First-principles data

bare monoclinic ZrO2(-111), I atom (bonded to Zr of the surface) of intact adsorbed SiH2I2, coverage 0.75 per nm² / r²SCAN+rVV10 (remark: partly dissociated, with a bond stretched by over 18%; at best metastable, as a reacted form is lower) / distance from adsorbate I to the bonded surface Zr atom: 3.01 angstrom / height above the topmost non-hydrogen atom of the adsorbate-free surface: 1.4 angstrom